Computed values

Ba6PdRhSr2 in Fm-3m
functional: DFT-r2SCAN
EFG V_zz (Ba): -6.45 ×10²¹ V/m²
EFG asymmetry parameter η at the Ba site: 0.00
Ba quadrupolar coupling constant C_Q (absolute value): 36.8 MHz
highest ν_NQR(Ba): 18.4 MHz
EFG V_zz (Sr): 0.00 ×10²¹ V/m²
EFG V_zz (Rh): 0.00 ×10²¹ V/m²

Ag6P5Sr2 in I4/mmm
functional: DFT-r2SCAN
EFG V_zz (Sr): 0.13 ×10²¹ V/m²
EFG asymmetry parameter η at the Sr site: 0.00
Sr quadrupolar coupling constant C_Q (absolute value): 0.984 MHz
highest ν_NQR(Sr): 0.164 MHz

Be2SnGeP4 in I-4
functional: DFT-r2SCAN
EFG V_zz (Sn): -0.147 ×10²¹ V/m²
EFG asymmetry parameter η at the Sn site: 0.00
EFG V_zz (Ge): 1.01 ×10²¹ V/m²
EFG asymmetry parameter η at the Ge site: 0.00
Ge quadrupolar coupling constant C_Q (absolute value): 4.77 MHz
highest ν_NQR(Ge): 0.795 MHz

N3PSi in P21
functional: DFT-r2SCAN
EFG V_zz (Si): -4.44 ×10²¹ V/m²
EFG asymmetry parameter η at the Si site: 0.48
EFG V_zz (P): -5.70 ×10²¹ V/m²
EFG asymmetry parameter η at the P site: 0.23

Ag2Sc3Zn in P-3m1
functional: DFT-r2SCAN
EFG V_zz (Zn): -0.04 ×10²¹ V/m²

Ag5Pd2Sr4 in P2/m
functional: DFT-r2SCAN
EFG V_zz (Pd): 11.0 ×10²¹ V/m²
EFG asymmetry parameter η at the Pd site: 0.17
Pd quadrupolar coupling constant C_Q (absolute value): 176 MHz
highest ν_NQR(Pd): 52.5 MHz

Mg7Sc2 in P-31m
functional: DFT-r2SCAN
EFG V_zz (Sc): 1.13 ×10²¹ V/m²
EFG asymmetry parameter η at the Sc site: 0.95
Sc quadrupolar coupling constant C_Q (absolute value): 6.00 MHz
highest ν_NQR(Sc): 1.16 MHz

NbO6Sr2Y in C2/m
functional: DFT-r2SCAN
EFG V_zz (Sr): -5.17 ×10²¹ V/m²
EFG asymmetry parameter η at the Sr site: 0.56
Sr quadrupolar coupling constant C_Q (absolute value): 38.1 MHz
highest ν_NQR(Sr): 6.19 MHz
EFG V_zz (Y): -3.05 ×10²¹ V/m²
EFG asymmetry parameter η at the Y site: 0.25

In3Na4O8Ru in R-3m
functional: DFT-r2SCAN
EFG V_zz (In): 5.38 ×10²¹ V/m²
EFG asymmetry parameter η at the In site: 0.17
In quadrupolar coupling constant C_Q (absolute value): 100 MHz
highest ν_NQR(In): 16.7 MHz
EFG V_zz (Ru): 17.7 ×10²¹ V/m²
EFG asymmetry parameter η at the Ru site: 0.00

GaIr2Sc4 in R-3m
functional: DFT-r2SCAN
EFG V_zz (Ga): -1.43 ×10²¹ V/m²
EFG asymmetry parameter η at the Ga site: 0.00
Ga quadrupolar coupling constant C_Q (absolute value): 5.92 MHz
highest ν_NQR(Ga): 2.96 MHz

scheelite-type KTcO4 in I41/a
functional: DFT-r2SCAN
EFG V_zz (K): -0.80 ×10²¹ V/m²
EFG asymmetry parameter η at the K site: 0.00
K quadrupolar coupling constant C_Q (absolute value): 1.17 MHz
highest ν_NQR(K): 0.586 MHz
EFG V_zz (Tc): 1.57 ×10²¹ V/m²
EFG asymmetry parameter η at the Tc site: 0.00

Rh7Si2Sr3 in R-3m
functional: DFT-r2SCAN
EFG V_zz (Si): -4.14 ×10²¹ V/m²
EFG asymmetry parameter η at the Si site: 0.00

HgO6PdRh2 in Cmmm
functional: DFT-r2SCAN
EFG V_zz (Rh): -3.74 ×10²¹ V/m²
EFG asymmetry parameter η at the Rh site: 0.96

Al3Ba2In4Mg in P-4m2
functional: DFT-r2SCAN
EFG V_zz (Ba): 3.83 ×10²¹ V/m²
EFG asymmetry parameter η at the Ba site: 0.73
Ba quadrupolar coupling constant C_Q (absolute value): 21.9 MHz
highest ν_NQR(Ba): 11.9 MHz
EFG V_zz (Mg): -1.19 ×10²¹ V/m²
EFG asymmetry parameter η at the Mg site: 0.00

TaCrP in P-62m
functional: DFT-r2SCAN
EFG V_zz (Ta): -13.1 ×10²¹ V/m²
EFG asymmetry parameter η at the Ta site: 0.58
Ta quadrupolar coupling constant C_Q (absolute value): 1002 MHz
highest ν_NQR(Ta): 207 MHz
EFG V_zz (Cr): -1.01 ×10²¹ V/m²
EFG asymmetry parameter η at the Cr site: 0.29

K3O6Ra2U in C2/m
functional: r2SCAN+U
EFG V_zz (Ra): 42.4 ×10²¹ V/m²
EFG asymmetry parameter η at the Ra site: 0.19

C10H9ClN2O in P-1
functional: r2SCAN+rVV10
EFG V_zz (O): -12.4 ×10²¹ V/m²
EFG asymmetry parameter η at the O site: 0.94
O quadrupolar coupling constant C_Q (absolute value): 7.65 MHz
highest ν_NQR(O): 2.04 MHz
EFG V_zz (Cl): 34.4 ×10²¹ V/m²
EFG asymmetry parameter η at the Cl site: 0.07

YScC in C2/m
functional: r2SCAN+rVV10
EFG V_zz (Y): -2.00 ×10²¹ V/m²
EFG asymmetry parameter η at the Y site: 0.73
EFG V_zz (Sc): 0.81 ×10²¹ V/m²
EFG asymmetry parameter η at the Sc site: 0.30
Sc quadrupolar coupling constant C_Q (absolute value): 4.29 MHz
highest ν_NQR(Sc): 0.911 MHz

BrOTi in Pmmn
functional: r2SCAN+U+rVV10
EFG V_zz (Ti): -1.56 ×10²¹ V/m²
EFG asymmetry parameter η at the Ti site: 0.46
Ti quadrupolar coupling constant C_Q (absolute value): 9.30 MHz
highest ν_NQR(Ti): 1.95 MHz
EFG V_zz (O): -1.91 ×10²¹ V/m²
EFG asymmetry parameter η at the O site: 0.45

Au5Cr in Cm
functional: DFT-r2SCAN
EFG V_zz (Cr): 1.35 ×10²¹ V/m²
EFG asymmetry parameter η at the Cr site: 0.35
Cr quadrupolar coupling constant C_Q (absolute value): 4.89 MHz
highest ν_NQR(Cr): 2.49 MHz

Rh2Sc5 in C2/c
functional: DFT-r2SCAN
EFG V_zz (Rh): 10.2 ×10²¹ V/m²
EFG asymmetry parameter η at the Rh site: 0.24

La2NiS in Cmcm
functional: DFT-r2SCAN
EFG V_zz (Ni): 5.07 ×10²¹ V/m²
EFG asymmetry parameter η at the Ni site: 0.14
Ni quadrupolar coupling constant C_Q (absolute value): 19.8 MHz
highest ν_NQR(Ni): 9.95 MHz
EFG V_zz (S): 0.77 ×10²¹ V/m²
EFG asymmetry parameter η at the S site: 0.66

CaNi4Si2 in I4/mcm
functional: DFT-r2SCAN
EFG V_zz (Ca): 5.79 ×10²¹ V/m²
EFG asymmetry parameter η at the Ca site: 0.00
Ca quadrupolar coupling constant C_Q (absolute value): 5.72 MHz
highest ν_NQR(Ca): 1.22 MHz
EFG V_zz (Ni): -4.08 ×10²¹ V/m²
EFG asymmetry parameter η at the Ni site: 0.15

GaSbSe5Sr2 in Cmc21
functional: r2SCAN+rVV10
EFG V_zz (Ga): -3.33 ×10²¹ V/m²
EFG asymmetry parameter η at the Ga site: 0.46
Ga quadrupolar coupling constant C_Q (absolute value): 13.8 MHz
highest ν_NQR(Ga): 7.12 MHz
EFG V_zz (Sb): -10.0 ×10²¹ V/m²
EFG asymmetry parameter η at the Sb site: 0.07

Bi12NiO20 in C2
functional: r2SCAN+U
EFG V_zz (Ni): -4.21 ×10²¹ V/m²
EFG asymmetry parameter η at the Ni site: 0.79
Ni quadrupolar coupling constant C_Q (absolute value): 16.5 MHz
highest ν_NQR(Ni): 9.07 MHz

Ba12Pd6Rh in R-3
functional: DFT-r2SCAN
EFG V_zz (Rh): -3.49 ×10²¹ V/m²
EFG asymmetry parameter η at the Rh site: 0.00
EFG V_zz (Pd): 4.56 ×10²¹ V/m²
EFG asymmetry parameter η at the Pd site: 0.80
Pd quadrupolar coupling constant C_Q (absolute value): 72.8 MHz
highest ν_NQR(Pd): 19.9 MHz

Ag4Zn2Ga in Cmmm
functional: DFT-r2SCAN
EFG V_zz (Zn): 0.29 ×10²¹ V/m²
EFG asymmetry parameter η at the Zn site: 0.75
Zn quadrupolar coupling constant C_Q (absolute value): 0.845 MHz
highest ν_NQR(Zn): 0.233 MHz
EFG V_zz (Ga): 3.16 ×10²¹ V/m²
EFG asymmetry parameter η at the Ga site: 0.43

La2NiIr4Si3 in P-4m2
functional: DFT-r2SCAN
EFG V_zz (La): 3.22 ×10²¹ V/m²
EFG asymmetry parameter η at the La site: 0.47
La quadrupolar coupling constant C_Q (absolute value): 16.0 MHz
highest ν_NQR(La): 3.36 MHz
EFG V_zz (Ni): 0.00 ×10²¹ V/m²

Fe2IrO8Sr in P-1
functional: r2SCAN+U
EFG V_zz (Sr): -11.3 ×10²¹ V/m²
EFG asymmetry parameter η at the Sr site: 0.40
Sr quadrupolar coupling constant C_Q (absolute value): 83.2 MHz
highest ν_NQR(Sr): 13.7 MHz
EFG V_zz (Fe): -8.80 ×10²¹ V/m²
EFG asymmetry parameter η at the Fe site: 0.71

AuCsS2Zn in Cmme
functional: r2SCAN+rVV10
EFG V_zz (Cs): 2.52 ×10²¹ V/m²
EFG asymmetry parameter η at the Cs site: 0.61
Cs quadrupolar coupling constant C_Q (absolute value): 0.209 MHz
highest ν_NQR(Cs): 0.043 MHz
EFG V_zz (Zn): 1.85 ×10²¹ V/m²
EFG asymmetry parameter η at the Zn site: 0.78

Zr2VTe4 in C2/m
functional: r2SCAN+rVV10
EFG V_zz (Zr): -4.62 ×10²¹ V/m²
EFG asymmetry parameter η at the Zr site: 0.19
Zr quadrupolar coupling constant C_Q (absolute value): 19.7 MHz
highest ν_NQR(Zr): 5.86 MHz
EFG V_zz (V): -0.91 ×10²¹ V/m²
EFG asymmetry parameter η at the V site: 0.84

Na3Mn2ZrSe6 in C2/m
functional: DFT-r2SCAN
EFG V_zz (Mn): 0.63 ×10²¹ V/m²
EFG asymmetry parameter η at the Mn site: 0.03
Mn quadrupolar coupling constant C_Q (absolute value): 5.01 MHz
highest ν_NQR(Mn): 1.50 MHz
EFG V_zz (Zr): 2.78 ×10²¹ V/m²
EFG asymmetry parameter η at the Zr site: 0.09